Simulation summary

With PBEsol + Landauer transport, we obtain for the asymmetric 52.2° grain boundary (5 -11 3)/(-5 -9 7) (Σ31) in fluorite CoSi2 (remark: the same calculation in r2SCAN missed its lab check on pure metals' clean boundaries; may depend on the cell's size; may not be converged) a specific resistance of 2.11 fΩ m², a mean electron reflection probability (incident from the (5 -11 3) grain) of 63.1 %, a mean electron reflection probability (incident from the (-5 -9 7) grain) of 63.7 % and a Landauer conductance per area of 0.3002 ×10¹⁵ S/m². Calculations on γ-TiH (P42/mmc, no. 131) (r2SCAN-relaxed structure) with HSE06 (remark: the lattice has imaginary phonons at 295 K in one or more functionals) yield a ballistic conductance per area (across the (001) plane) of 0.569 ×10¹⁵ S/m², a ballistic conductance per area (across the (100) plane) of 0.269 ×10¹⁵ S/m², a ballistic conductance per area (across the (110) plane) of 0.273 ×10¹⁵ S/m², a ballistic conductance per area (across the (101) plane) of 0.402 ×10¹⁵ S/m² and a ballistic conductance per area (across the (111) plane) of 0.358 ×10¹⁵ S/m².